First-principles data

formula & symmetry & system & theory & result \\
\hline
β-Sr2SiO4 & P21/c & In substituting for Si, 1 in 4 & PBEsol & net spin magnetisation per cell 0.999 μB; max. atomic spin moment m$_{s}$ 0.406 μB \\
(11$\bar{2}$0)-oriented TiZrHf$_{2}$N$_{4}$ surface & R$\bar{3}$m & film 4.7 angstroms in thickness & rev-vdW-DF2 & electron work function 3.63 eV \\